Simulation summary

MoP (P-6m2, hexagonal), free-standing (0001) nanofilm (thickness 1.75 nm), 11 atomic layers, Mo-terminated on both sides, ordered H adlayer of 5.5 atoms/nm² on the top surface; PBEsol on rescaled r²SCAN geometries (remark: not checked against measurements); energy of adsorption per hydrogen atom from 1/2 H2, negative when bound, neglecting zero-point vibrations -0.97 eV